Calculated properties

| Crystal | Space group | System | Method | Remark | ω$_{max}$(Γ) [cm-1] |
|---|---|---|---|---|---|
| Au$_2$CdSiSe$_4$ | I$\bar{4}$2m | - | DFT (PBEsol) | without LO-TO splitting | 376 |
| Ta$_3$W$_2$ | R$\bar{3}$m | - | HSE06 hybrid DFT | without LO-TO splitting | 193 |
| VMnAl | I4mm | - | r2SCAN meta-GGA | without LO-TO splitting | 422 |
| CuZn$_2$GaTe$_4$ | I$\bar{4}$2m | biaxially strained by -0.8% in the (100) plane | Hartree-Fock | without LO-TO splitting | 208 |
| Ga$_2$AlAsSb$_2$ | P3m1 | uniaxial strain ε = +2.25% along [0001] | r2SCAN meta-GGA | without LO-TO splitting | 323 |
| YAg$_2$Ga$_2$ | I4/mmm | - | HSE06 hybrid DFT | without LO-TO splitting | 248 |
| Ca2YS3 | P-3m1 | - | r2SCAN meta-GGA | without LO-TO splitting | 308 |
| Zr$_3$N$_2$ | R3m | - | DFT (PBEsol) | without LO-TO splitting | 520 |